First-principles data

Formula & System & Theory & Remark & Result \\
\hline
one additional C atom incorporated in an amorphous Ta$_{75}$Si$_{25}$ matrix & mean over cells, without zero-point energy & PBEsol on rescaled r2SCAN geometries & not checked against measurements; for H in metallic glasses such barriers are mostly above the measured ones; a learned potential made the glass & Q$_{perm}$ per atom, from diamond 0.86 eV \\
one additional C atom incorporated in an amorphous MoN matrix & mean over cells, without zero-point energy & PBEsol on rescaled r2SCAN geometries & not checked against measurements; the glass itself settled at a saddle, which makes this unsure; leaves out a cell with no converged saddle; for H in metallic glasses such barriers are mostly above the measured ones; a learned potential made the glass & Q$_{perm}$ per atom, from diamond 2.97 eV \\
one additional Cl atom incorporated in an amorphous Ru$_{80}$P$_{20}$ matrix & mean over cells, without zero-point energy & r²SCAN & not checked against measurements; for H in metallic glasses such barriers are mostly above the measured ones; a learned potential made the glass & permeability activation energy E$_Φ$ per atom referenced to Cl$_2$(g) 4.06 eV \\
one additional Cl atom incorporated in an amorphous Ru$_{72}$B$_{28}$ matrix & mean over cells, without zero-point energy & r²SCAN & not checked against measurements; one hop may have a higher saddle; leaves out a cell with no converged saddle; for H in metallic glasses such barriers are mostly above the measured ones; a learned potential made the glass & permeability activation energy E$_Φ$ per atom referenced to Cl$_2$(g) 4.56 eV \\
one additional Br atom incorporated in an amorphous Ti$_{42}$Si$_8$N$_{50}$ matrix & in one cell, at the highest saddle of the easiest endless path, with nearby atoms Ti 2.33, Si 2.39, Ti 2.49, Ti 2.55, N 2.60, N 2.65, N 2.66 Å away, without zero-point energy & PBEsol on rescaled r2SCAN geometries & not checked against measurements; an unconverged hop may be higher; for H in metallic glasses such barriers are mostly above the measured ones; a learned potential made the glass & permeability activation energy E$_Φ$ per atom referenced to Br$_2$(g) 3.22 eV \\
one additional S atom incorporated in an amorphous TiSi matrix & in one cell, at the highest saddle of the easiest endless path, with nearby atoms Ti 2.26, Si 2.29, Ti 2.33, Ti 2.39, Ti 2.51, Ti 2.83 Å away, without zero-point energy & PBEsol on rescaled r2SCAN geometries & not checked against measurements; for H in metallic glasses such barriers are mostly above the measured ones; a learned potential made the glass & energy barrier to permeation per permeating atom measured from gas-phase S$_2$ (S = 1) 0.15 eV \\
one additional N atom incorporated in an amorphous Mo$_2$C matrix & in one cell, at the highest saddle of the easiest endless path, with nearby atoms Mo 1.95, Mo 1.96, Mo 2.03, Mo 2.17 Å away, without zero-point energy & r²SCAN & not checked against measurements; for H in metallic glasses such barriers are mostly above the measured ones; a learned potential made the glass & permeability activation energy E$_Φ$ per atom referenced to N$_2$(g) 1.05 eV; diffusion activation energy E$_D$ 2.18 eV \\
one additional He atom incorporated in an amorphous Ta$_{36}$Si$_{14}$N$_{50}$ matrix & in one cell, at the highest saddle of the easiest endless path, with nearby atoms Ta 1.84, Si 2.06, N 2.17 Å away, without zero-point energy & RPBE on rescaled r2SCAN geometries & not checked against measurements; for H in metallic glasses such barriers are mostly above the measured ones; a learned potential made the glass & apparent activation energy of He permeation per atom, gas-phase reference 3.80 eV; diffusion activation energy E$_D$ 3.00 eV \\